DFT results

When Ca₂LaInTe₄ (P2/m, No. 10) is calculated with r2SCAN+rVV10, the states at the Fermi level per eV per atom of its element (Te 5p) is 0.019. When Ca₄Au₅Zn₃ (Pm, No. 6) is calculated with r²SCAN, the states at the Fermi level per eV per atom of its element (Ca 3d) is 0.46, the states at the Fermi level per eV per atom of its element (Au 5d) is 0.052 and the states at the Fermi level per eV per atom of its element (Zn 3d) is 0.005. When LaRuSn (Pnma, No. 62) is calculated with r²SCAN, the states at the Fermi level per eV per atom of its element (La 5d) is 0.50, the states at the Fermi level per eV per atom of its element (La 4f) is 0.083, the states at the Fermi level per eV per atom of its element (Ru 4d) is 0.71, the states at the Fermi level per eV per atom of its element (Sn 5s) is 0.039 and the states at the Fermi level per eV per atom of its element (Sn 5p) is 0.52. We ran r²SCAN on Ca2AuIn (P4/mmm) and found that its states at the Fermi level per eV per atom of its element (Ca 3d) is 0.48, its states at the Fermi level per eV per atom of its element (Au 5d) is 0.057, its states at the Fermi level per eV per atom of its element (In 5s) is 0.052 and its states at the Fermi level per eV per atom of its element (In 5p) is 0.73.